Calculated properties

Compound & Space group & Method & E_f [eV/atom] & lab value \\
\hline
Cd2Zn3O5 & #8 & DFT-PBEsol & -1.28 & - \\
zincblende ZnS & - & DFT-PBEsol & -0.82 & formation enthalpy = -202.9 kJ/mol (sphalerite, 298 K) \\